DFT results

## ZnPd2Ba6, (11-20) film, thickness t ≈ 8 Å (ordered-cell indices)
DFT-PBEsol results
WF: 2.25 eV

## TaHf2S3Se3, substitutional vanadium impurity at the tantalum site in a sheet, 25% V doping
DFT-PBEsol results
remark: doubtful
WF: 5.10 eV

## ZrInTe (space group I4/mmm), (100) surface, 8.0 Å film
DFT-HSE06 results
calculated Eg: 0.00 eV

## NbZrB2 (space group C2, no. 5), substitutional carbon impurity at the boron site (9-fold site), site fraction 1/14
r2SCAN+SOC results
density of states within about 0.4 eV of the Fermi energy: 0.331 states/eV per atom